crystal	symmetry	system	theory	remark	calculated band gap [eV]
YPtSn(10-10) surface	P-62m	19.3 Å film	r2SCAN+SOC	-	0.00
Pt₄Ni₅	-	(100) slab, about 8 Å thick ({110} on the underlying cubic axes), with Cu for the outermost Ni	r²SCAN	-	0.00
Pt₂Pd₇(10-10) surface	P-62m	6.6 Å film	PBEsol	-	0.00
BaCuGa₂	Cmcm	-	HSE06	-	0.00
Ti₃VC₂Sb₂(11-20) surface	P3m1	6.4 Å film	HSE06	-	0.00
Rb₂SiH₅F(100) surface	I4mm	8.6 Å film	HLE17	-	4.16
AuCu₅(10-10) surface	P-62m	3.9 Å film	HSE06	-	0.00
Hf₄MnRh₃(110) surface	P4/mmm	11.4 Å film	PBEsol	-	0.00
Ba6AlGa3Ge2Si2	P1	-	PBEsol	-	0.00
CsVS₃	-	(100) slab, about 10 Å thick (on the ordered crystal's own axes)	r²SCAN	doubtful: the gap is so narrow that the bands may be crossed or inverted	0.05
Cs2I3Br	Cm	-	CAM-B3LYP	doubtful: the step to a band edge, which was taken from another method's bands, may not hold here	5.42
Cd₂HgO₃(10-10) surface	R-3m	5.9 Å film	PBEsol	doubtful: the gap is so narrow that the bands may be crossed or inverted	0.12
Sr₃SSe₂(11-20) surface	P-3m1	6.5 Å film	HSE06	-	1.99
ordered Ta₁.₅Nb₀.₅O₅	Pm	-	BLYP	-	2.62
CdSn₂O₂Br₂	C2/m	2D form, 3 layers	LDA	-	1.84
Sc₂Mn₂Ga₂C(010) surface	C2/m	6.6 Å film	r²SCAN	-	0.00